DFT results

crystal, space group, method, result
Fe5 Ti1, Cmmm, r2SCAN meta-GGA, "ħω_p (intraband, unscreened) 4.64 eV; smallest eigenvalue of the unscreened plasma frequency tensor 4.09 eV; energy of the lowest plasmon mode 9.33 eV; solar absorptance of an opaque sample 41 %; daylight transmission at 10 nm thickness 19 %; hyperbolic window width 0.00 eV"
Tb3Ir3Ga8, Immm, r2SCAN meta-GGA, shear elastic modulus 61.9 GPa; Young's modulus 157 GPa; negative ratio of transverse to axial strain 0.26; density ρ 10.7 g/cm³; modulus of hydrostatic compression 110 GPa; universal anisotropy index A^U 0.18